La₂NiS (Cmcm) was studied in r2SCAN meta-GGA (remark: metallic, and in good metals electrons carry most of the heat), where its bulk over shear modulus equals 2.55, its longitudinal sound speed equals 3.79 km/s, its transverse sound speed equals 1.92 km/s, its mean sound speed equals 2.16 km/s, its Debye temperature equals 220 K and its minimum lattice thermal conductivity equals 0.50 W/(m K).